First-principles data

| crystal | space group | system | functional | remark | work function [eV] |
|---|---|---|---|---|---|
| ScAuAg (110) | I4mm | 9.9 Å film | PBEsol | - | 4.2 |
| Co3Ge2 (10-11) | R-3m | 4.2 Å film | LDA+SOC | - | 4.9 |
| LuCuIn | P-62m | (10-10) surface, 18.9 Å film | PBEsol | - | 3.6 |
| HfPd6Zn5 | Cmmm | (010) surface, 12.0 Å film | HSE12 | - | 4.2 |
| ZrTi2Nb6 (100) | C2/m | 9.6 Å film | r2SCAN | - | 3.5 |
| Pd6Zn2B (111) | Fm-3m | 9.1 Å film | r²SCAN+D3(BJ)-ATM | - | 4.7 |
| ScHfN2 (11-20) | R-3m | 9.5 Å film | HSE06 | - | 2.7 |
| HfTiNbN3 | P3m1 | (11-20) surface, 9.3 Å film | BEEF-vdW | - | 3.5 |
| Zr5S2 (001) | C2/c | 6.4 Å film | PBEsol | - | 3.6 |
| Hf5CoZn4 (110) | P4/mmm | 6.8 Å film | r2SCAN | - | 4.3 |
| Ru2Co2NiSi10 | C2/m | (110) surface, 9.1 Å film | rMS-RPBEl | - | 4.7 |
| Au2Cu2Sn (100) | P4/mbm | 13.8 Å film | SG4 | - | 4.3 |
| Pb5SnS6 | C2/m | (010) surface, 6.2 Å film | vdW-DF3-opt1 | doubtful | 4.0 |
| Rh2MoO6 | P42/mnm | (001) surface, 13.5 Å film | r2SCAN | - | 4.2 |
| UPt (001) | Cmcm | 7.9 Å film | LDA | - | 4.0 |
| Hf3CuC | Cmcm | (110) surface, 12.6 Å film | HSE12 | - | 3.2 |